First-principles data

1. amorphous Al<sub>2</sub>O<sub>3</sub>/amorphous InGaZnO<sub>4</sub> heterostructure, O atom (bonded to 1 Ga at 1.88 Å, 1 Zn at 1.91 Å, 1 Cu at 2.09 Å and 1 In at 2.27 Å; bonded to the added Cu; 3.4 Å into the amorphous InGaZnO4 from the interface) at Cu on Ga's site with added H (charge 0; spin moment 1 μB; 1.6 Å into the amorphous InGaZnO4 from the interface) in a stack: PBEsol ΔSCF on HSE06 geometries (remark: atoms' shifts narrowly missed their lab check; one small model of the interface) initial-state part of ΔE<sub>B</sub>(O 1s) w.r.t. the mean E<sub>B</sub> of interior sites in amorphous InGaZnO<sub>4</sub> with the defect absent -0.30 eV, final-state term in ΔE<sub>B</sub>(O 1s), taking the interior mean of the defect-free amorphous InGaZnO<sub>4</sub> as zero 0.03 eV
2. dried amorphous SiO2, with strained, exposed Si and 1.4 free OH per nm², O atom (bonded to H and O, and to Si of the surface; donating an H bond to O) of intact adsorbed H2O2, coverage 0.69 per nm²: r²SCAN ΔSCF on r²SCAN+rVV10 geometries (remark: its lab check passed, but had no case like this; one small patch, and a learned potential made the glass; the surface is metastable, as it has a lower form) initial-state contribution to the O 1s core-level shift relative to the substrate peak 3.40 eV